First-principles data

r2SCAN+rVV10 run on TaCoTe2 (#14) finished: reflectivity (450 nm) = 43 %, reflectivity (550 nm) = 41 %, reflectivity (633 nm) = 43 %, reflectivity (650 nm) = 42 %
r2SCAN run on LuRuB2 (Pnma) finished: reflectivity (450 nm) = 41 %, reflectivity (550 nm) = 52 %, reflectivity (633 nm) = 51 %, reflectivity (650 nm) = 51 %
r2SCAN run on Ca6Al7 (R-3m) finished: reflectivity (450 nm) = 55 %, reflectivity (550 nm) = 61 %, reflectivity (633 nm) = 61 %, reflectivity (650 nm) = 63 %
r2SCAN run on Al3AuLa (#107) finished: reflectivity (450 nm) = 54 %, reflectivity (550 nm) = 57 %, reflectivity (633 nm) = 60 %, reflectivity (650 nm) = 60 %
r2SCAN run on Ga3Ti4 (#191) finished: reflectivity (450 nm) = 51 %, reflectivity (550 nm) = 54 %, reflectivity (633 nm) = 57 %, reflectivity (650 nm) = 58 %
r2SCAN run on NbTa11 (#65) finished: reflectivity (450 nm) = 42 %, reflectivity (550 nm) = 35 %, reflectivity (633 nm) = 54 %, reflectivity (650 nm) = 61 %
r2SCAN run on Pd5LaGe2 (#71) finished: reflectivity (450 nm) = 51 %, reflectivity (550 nm) = 54 %, reflectivity (633 nm) = 59 %, reflectivity (650 nm) = 59 %
r2SCAN run on In2AgMg4 (#65) finished: reflectivity (450 nm) = 76 %, reflectivity (550 nm) = 73 %, reflectivity (633 nm) = 73 %, reflectivity (650 nm) = 72 %
r2SCAN run on Ga3Ag2Ba (#63) finished: reflectivity (450 nm) = 60 %, reflectivity (550 nm) = 62 %, reflectivity (633 nm) = 61 %, reflectivity (650 nm) = 61 %
r2SCAN run on double hexagonal close-packed FeH finished: reflectivity (450 nm) = 52 %, reflectivity (550 nm) = 50 %, reflectivity (633 nm) = 51 %, reflectivity (650 nm) = 51 %
r2SCAN run on Zn3CuSr (#63) finished: reflectivity (450 nm) = 74 %, reflectivity (550 nm) = 75 %, reflectivity (633 nm) = 75 %, reflectivity (650 nm) = 76 %
r2SCAN run on Ga3Hf10Sb3 (#189) finished: reflectivity (450 nm) = 52 %, reflectivity (550 nm) = 51 %, reflectivity (633 nm) = 52 %, reflectivity (650 nm) = 53 %
r2SCAN run on Al6Cu5Ir (#71) finished: reflectivity (450 nm) = 63 %, reflectivity (550 nm) = 63 %, reflectivity (633 nm) = 64 %, reflectivity (650 nm) = 64 %
r2SCAN run on Al7GaLa2 (#115) finished: reflectivity (450 nm) = 64 %, reflectivity (550 nm) = 59 %, reflectivity (633 nm) = 61 %, reflectivity (650 nm) = 61 %
r2SCAN run on TiY5N6 (#12) finished: reflectivity (450 nm) = 29 %, reflectivity (550 nm) = 27 %, reflectivity (633 nm) = 20 %, reflectivity (650 nm) = 19 %
r2SCAN run on AgNiSc2 (#225) finished: reflectivity (450 nm) = 39 %, reflectivity (550 nm) = 44 %, reflectivity (633 nm) = 38 %, reflectivity (650 nm) = 37 %
r2SCAN run on Ga2Ir3Mg (#123) finished: reflectivity (450 nm) = 45 %, reflectivity (550 nm) = 46 %, reflectivity (633 nm) = 47 %, reflectivity (650 nm) = 48 %
r2SCAN run on AuCu3La2As4 (#115) finished: reflectivity (450 nm) = 53 %, reflectivity (550 nm) = 53 %, reflectivity (633 nm) = 54 %, reflectivity (650 nm) = 53 %
r2SCAN run on Ga3InAg4 (#44) finished: reflectivity (450 nm) = 77 %, reflectivity (550 nm) = 79 %, reflectivity (633 nm) = 77 %, reflectivity (650 nm) = 77 %
r2SCAN run on Zn4Cu2Sr3 (#187) finished: reflectivity (450 nm) = 63 %, reflectivity (550 nm) = 66 %, reflectivity (633 nm) = 68 %, reflectivity (650 nm) = 69 %
r2SCAN run on InAgZr4 (#65) finished: reflectivity (450 nm) = 58 %, reflectivity (550 nm) = 54 %, reflectivity (633 nm) = 55 %, reflectivity (650 nm) = 55 %
r2SCAN run on CuY2Ge3 (#69) finished: reflectivity (450 nm) = 49 %, reflectivity (550 nm) = 54 %, reflectivity (633 nm) = 56 %, reflectivity (650 nm) = 56 %
r2SCAN run on Sc6RuIr5 (Cmmm) finished: reflectivity (450 nm) = 33 %, reflectivity (550 nm) = 52 %, reflectivity (633 nm) = 64 %, reflectivity (650 nm) = 66 %
r2SCAN run on AuZr (#123) finished: reflectivity (450 nm) = 44 %, reflectivity (550 nm) = 48 %, reflectivity (633 nm) = 57 %, reflectivity (650 nm) = 60 %